First-principles data

When BaZrSeS$_{2}$ (space group P4/mbm, No. 127) is calculated with DD-r2SCANH with spin-orbit coupling, the excess of the least direct gap over the band gap by DD-r2SCANH is 0.06 eV.
When the (001) facet of Li$_{2}$C$_{5}$O$_{5}$·2H$_{2}$O (space group C2/c, No. 15) is calculated with r2SCAN+rVV10, the surface energy is 0.2 J/m².